DFT results

## monoclinic BiGaTiS5 (bismuth gallium titanium sulfide) [C2/m]
r²SCAN+rVV10 results
atomic volume: 22.9 A^3/atom

## hexagonal LiGdCl2 (lithium gadolinium chloride) [P63/mmc]
r2SCAN results
atomic volume: 20.1 A^3/atom